DFT results

PW6B95-D3(BJ)//ωB97X-D3(BJ) gives the gas-phase protonolysis Zr(N(CH3)2)4 + CH3OH → Zr(N(CH3)2)3(CH3O) + HN(CH3)2 (remark: the same calculation in ωB97M-V missed its lab check on activation energies) a ΔH‡(298 K) relative to separated reactants on the singlet surface of -35.1 kJ/mol.